{"formula": "rhombohedral lanthanum aluminum oxide", "sg": "R-3c", "case": "molybdenum in an interstitial position (Mo_i)", "xc": "r²SCAN", "remark": "this charge state isn't settled", "distance from the Mo atom to its nearest neighbour, O (charge +2) [Å]": 2.01, "distance from the Mo atom to its nearest neighbour, O (charge +1) [Å]": 2.04}